First-principles data

With r²SCAN-D4//ωB97X-D3(BJ), we obtain for gaseous CH2FCH2F (name: 1,2-difluoroethane) (remark: this method's mean absolute error is over its lab check's limit) a vertical ionization energy of 11.80 eV.
Calculations on gaseous AsCl2(NHtBu) (name: (tert-butylamino)dichloroarsine) with r²SCAN-D4//ωB97X-D3(BJ) (remark: not checked against measurements) yield a vertical ionization energy of 8.99 eV, an EA_ad of 1.43 eV and an anion VDE of 2.87 eV.
Calculations on gaseous 1-C6H12 (name: 1-hexene) with ωB97M-V//ωB97X-D3(BJ) yield a vertical ionization energy of 9.52 eV and an adiabatic ionization potential of 9.15 eV.
Calculations on gaseous C2H3F (name: fluoroethylene) with ωB97M-V//ωB97X-D3(BJ) yield a vertical ionization energy of 10.44 eV and an adiabatic ionization potential of 10.09 eV.
With PBE0-D3(BJ)//ωB97X-D3(BJ), we obtain for gaseous InCl2(OPh) (name: dichloro(phenoxo)indium) (remark: not checked against measurements) a vertical ionization energy of 8.38 eV, an adiabatic ionization potential of 7.84 eV, a vertical electron affinity of 1.16 eV, an EA_ad of 2.53 eV and an anion VDE of 3.45 eV.
With PBE0-D3(BJ)//ωB97X-D3(BJ), we obtain for gaseous TaCl4(NEt2) (name: tetrachloro(diethylamido)tantalum) (remark: not checked against measurements) a vertical ionization energy of 9.34 eV, a vertical electron affinity of 1.62 eV, an EA_ad of 1.89 eV and an anion VDE of 2.31 eV.
With B2GP-PLYP-D3(BJ)//ωB97X-D3(BJ), we obtain for gaseous SiH3(NEt2) (name: (diethylamino)silane) (remark: not checked against measurements) a vertical ionization energy of 8.30 eV and an adiabatic ionization potential of 7.81 eV.
With PBE0-D3(BJ)//ωB97X-D3(BJ), we obtain for gaseous MeCpH (name: 1-methylcyclopentadiene) a vertical ionization energy of 7.99 eV and an adiabatic ionization potential of 7.75 eV.
Calculations on gaseous YI2 (name: yttrium diiodide) with CCSD(T)//ωB97X-D3(BJ) (remark: not checked against measurements) yield a vertical ionization energy of 6.52 eV, an adiabatic ionization potential of 6.51 eV and an EA_ad of 1.85 eV.
With ωB97M-V//ωB97X-D3(BJ), we obtain for gaseous VS (name: vanadium monosulfide) (remark: not checked against measurements; spin-contaminated) a vertical ionization energy of 7.57 eV, an adiabatic ionization potential of 7.55 eV and a vertical electron affinity of 1.30 eV.
With B2GP-PLYP-D3(BJ)//ωB97X-D3(BJ), we obtain for gaseous IrS3 (name: iridium trisulfide) (remark: not checked against measurements; the double hybrid and the other functionals disagree) a vertical ionization energy of 7.90 eV.
Calculations on gaseous SnFBr3 (name: tribromofluorotin) with B2GP-PLYP-D3(BJ)//ωB97X-D3(BJ) (remark: not checked against measurements) yield a vertical ionization energy of 11.28 eV, an adiabatic ionization potential of 10.60 eV, a vertical electron affinity of 1.55 eV, an EA_ad of 2.64 eV and an anion VDE of 3.48 eV.
With PBE0-D3(BJ)//ωB97X-D3(BJ), we obtain for gaseous WF4 (name: tungsten tetrafluoride) (remark: not checked against measurements) a vertical ionization energy of 9.85 eV, an adiabatic ionization potential of 8.81 eV, a vertical electron affinity of 1.44 eV, an EA_ad of 1.99 eV and an anion VDE of 2.42 eV.
With PBE0-D3(BJ)//ωB97X-D3(BJ), we obtain for gaseous AlMeCl (name: chloro(methyl)aluminium) (remark: not checked against measurements) a vertical ionization energy of 7.90 eV, a vertical electron affinity of 1.03 eV, an EA_ad of 1.41 eV and an anion VDE of 1.75 eV.
Calculations on gaseous TiCpBr3 (name: tribromo(cyclopentadienyl)titanium) with r²SCAN-D4//ωB97X-D3(BJ) (remark: not checked against measurements) yield a vertical ionization energy of 8.91 eV, an adiabatic ionization potential of 9.14 eV, a vertical electron affinity of 1.61 eV, an EA_ad of 2.09 eV and an anion VDE of 2.25 eV.
With CCSD(T)//ωB97X-D3(BJ), we obtain for gaseous GaH2(SiMe3) (name: dihydrido(trimethylsilyl)gallium) (remark: not checked against measurements) a vertical ionization energy of 8.94 eV, an adiabatic ionization potential of 8.04 eV, a vertical electron affinity of 0.41 eV, an EA_ad of 0.62 eV and an anion VDE of 1.08 eV.
Calculations on gaseous SiH2FCl (name: chlorofluorosilane) with B2GP-PLYP-D3(BJ)//ωB97X-D3(BJ) yield a vertical ionization energy of 12.03 eV and an adiabatic ionization potential of 11.56 eV.
Calculations on gaseous AlH2Et (name: ethyldihydridoaluminium) with PBE0-D3(BJ)//ωB97X-D3(BJ) yield a vertical ionization energy of 9.65 eV and an adiabatic ionization potential of 8.75 eV.
Calculations on gaseous Zn(NH2) (name: amidozinc) with CCSD(T)//ωB97X-D3(BJ) (remark: not checked against measurements) yield a vertical ionization energy of 7.97 eV, an adiabatic ionization potential of 7.92 eV, a vertical electron affinity of 1.17 eV, an EA_ad of 1.25 eV and an anion VDE of 1.35 eV.
Calculations on gaseous La(iPrCp) (name: (isopropylcyclopentadienyl)lanthanum) with B2GP-PLYP-D3(BJ)//ωB97X-D3(BJ) (remark: not checked against measurements; a ground state's spin is unsure; not a one-electron transition, so may not be a spectrum's first strong band) yield a vertical ionization energy of 4.79 eV.
Calculations on gaseous BCl2(acac) (name: (acetylacetonato)dichloroborane) with B2GP-PLYP-D3(BJ)//ωB97X-D3(BJ) (remark: not checked against measurements) yield a vertical ionization energy of 9.87 eV, an adiabatic ionization potential of 9.26 eV, a vertical electron affinity of 0.86 eV, an EA_ad of 1.29 eV and an anion VDE of 1.62 eV.
Calculations on gaseous Zn(O2CH) (name: (formato)zinc) with r²SCAN-D4//ωB97X-D3(BJ) (remark: not checked against measurements) yield a vertical ionization energy of 8.61 eV, an adiabatic ionization potential of 8.44 eV, a vertical electron affinity of 1.41 eV, an EA_ad (rearranged anion structure) of 1.84 eV and a vertical detachment energy (VDE) of the structurally rearranged anion of 2.51 eV.
Calculations on gaseous Si(NH2) (name: amidosilicon) with PBE0-D3(BJ)//ωB97X-D3(BJ) (remark: not checked against measurements) yield a vertical ionization energy of 7.03 eV and an adiabatic ionization potential of 6.96 eV.
Calculations on gaseous ZrF(NMe2)2 (name: bis(dimethylamido)fluorozirconium) with r²SCAN-D4//ωB97X-D3(BJ) (remark: not checked against measurements) yield a vertical ionization energy of 5.90 eV, an adiabatic ionization potential of 5.84 eV, a vertical electron affinity of 0.13 eV, an EA_ad of 0.20 eV and an anion VDE of 0.19 eV.
With PBE0-D3(BJ)//ωB97X-D3(BJ), we obtain for gaseous SiCl3(acac) (name: (acetylacetonato)trichlorosilane) (remark: not checked against measurements) a vertical ionization energy of 9.37 eV, an adiabatic ionisation energy (cation relaxes to weakly associated fragments) of 8.76 eV, a vertical electron affinity of 1.10 eV, an EA_ad of 1.65 eV and an anion VDE of 2.11 eV.
Calculations on gaseous NbO2F (name: fluorodioxoniobium) with B2GP-PLYP-D3(BJ)//ωB97X-D3(BJ) (remark: not checked against measurements; spin-contaminated) yield a vertical ionization energy of 11.49 eV.
With ωB97M-V//ωB97X-D3(BJ), we obtain for gaseous Mo(OMe)3 (name: trimethoxomolybdenum) (remark: not checked against measurements) a vertical ionization energy of 7.74 eV, a vertical electron affinity of 0.28 eV, an EA_ad of 0.43 eV and an anion VDE of 0.51 eV.
Calculations on gaseous Zr(NH2)4 (name: tetraamidozirconium) with B2GP-PLYP-D3(BJ)//ωB97X-D3(BJ) (remark: not checked against measurements) yield a vertical ionization energy of 8.85 eV and an adiabatic ionization potential of 8.09 eV.
With ωB97M-V//ωB97X-D3(BJ), we obtain for gaseous SnF4(NMe3) (name: tetrafluoro(trimethylamine)tin) (remark: not checked against measurements) a vertical ionization energy of 11.43 eV, an adiabatic ionisation energy (cation relaxes to weakly associated fragments) of 8.98 eV, a vertical electron affinity of 0.04 eV, an EA_ad of 1.43 eV and an anion VDE of 2.95 eV.
Calculations on gaseous ZnMe(CH2Ph) (name: (benzyl)(methyl)zinc) with B2GP-PLYP-D3(BJ)//ωB97X-D3(BJ) yield a vertical ionization energy of 7.97 eV.
With PBE0-D3(BJ)//ωB97X-D3(BJ), we obtain for gaseous SnH2(OH) (name: dihydrido(hydroxo)tin) (remark: not checked against measurements) a vertical ionization energy of 8.39 eV, an adiabatic ionization potential of 7.49 eV, a vertical electron affinity of 1.33 eV, an EA_ad of 2.00 eV and an anion VDE of 2.59 eV.
With PBE0-D3(BJ)//ωB97X-D3(BJ), we obtain for gaseous ZrCl3(NMe2) (name: trichloro(dimethylamido)zirconium) (remark: not checked against measurements) a vertical ionization energy of 9.05 eV, a vertical electron affinity of 0.45 eV, an EA_ad of 1.02 eV and an anion VDE of 1.63 eV.